{"formula": "Sb2Se6Sn3", "sg": "P-31m", "case": "(10-10) surface, film 12.1 angstroms in thickness", "xc": "DFT (LDA)", "remark": "doubtful: the cell's symmetry or starting geometry may have kept it from a lower structure", "density of states within about 0.2 eV of the Fermi level [states/eV per atom]": 0.219}
{"formula": "ZrPtPdIn", "sg": "F-43m", "xc": "HSE12+SOC", "density of states within about 0.2 eV of the Fermi level [states/eV per atom]": 0.442, "mean Fermi velocity [10⁵ m/s]": 5.418}
{"formula": "ScAsTe", "sg": "P4/nmm", "case": "(100) surface, 9.7 Å film", "xc": "DFT-r2SCAN", "density of states within about 0.2 eV of the Fermi level [states/eV per atom]": 0.464}
{"formula": "Au2Ca2Zn", "sg": "P4/mbm", "case": "(100) surface, film 11.0 angstroms in thickness", "xc": "MS0", "remark": "doubtful", "density of states within about 0.2 eV of the Fermi level [states/eV per atom]": 0.448}
{"formula": "Pt8W", "sg": "I4/mmm", "case": "(001) surface, film 3.9 angstroms in thickness", "xc": "DFT-HSE06", "density of states within about 0.2 eV of the Fermi level [states/eV per atom]": 0.637}
{"formula": "CuGaMn", "sg": "P63/mmc", "case": "(11-20) surface, film 8.2 angstroms in thickness", "xc": "DFT (LDA)", "density of states within about 0.2 eV of the Fermi level [states/eV per atom]": 0.739, "spin polarisation near the Fermi level [%]": -44.46, "largest spin moment on one atom [μB]": 3.320}
{"formula": "CrPt5", "sg": "P4/mmm", "case": "(110) surface, film 7.7 angstroms in thickness", "xc": "DFT-r2SCAN", "density of states within about 0.2 eV of the Fermi level [states/eV per atom]": 1.087, "spin polarisation near the Fermi level [%]": 33.66, "largest spin moment on one atom [μB]": 3.760}
{"formula": "Au2PdSb2Sn2", "sg": "C2/m", "case": "(110) surface, film 11.8 angstroms in thickness", "xc": "DFT-r2SCAN", "density of states within about 0.2 eV of the Fermi level [states/eV per atom]": 0.351}
{"formula": "Co3Si", "sg": "I4/mmm", "case": "(100) surface, 3.5 Å film", "xc": "DFT-HSE06", "density of states within about 0.2 eV of the Fermi level [states/eV per atom]": 0.160, "spin polarisation near the Fermi level [%]": 76.00, "largest spin moment on one atom [μB]": 1.794}
{"formula": "Au2CaMg", "sg": "P4/mmm", "xc": "DFT-PBEsol", "density of states within about 0.2 eV of the Fermi level [states/eV per atom]": 0.417, "mean Fermi velocity [10⁵ m/s]": 7.813, "shear modulus (Hill average) [GPa]": 29.51, "Young's modulus (Hill average) [GPa]": 77.95, "elastic constant C11 [GPa]": 92.65, "elastic constant C12 [GPa]": 59.14}
{"formula": "AuFeZn", "sg": "P4/nmm", "case": "(100) surface, film 11.8 angstroms in thickness", "xc": "HSE12s", "density of states within about 0.2 eV of the Fermi level [states/eV per atom]": 0.297, "spin polarisation near the Fermi level [%]": -19.88, "largest spin moment on one atom [μB]": 3.441}
{"formula": "Ca2Pd2Bi", "sg": "P4/mbm", "case": "(100) surface, 7.8 Å film", "xc": "v2-sregTM", "remark": "doubtful", "density of states within about 0.2 eV of the Fermi level [states/eV per atom]": 0.352}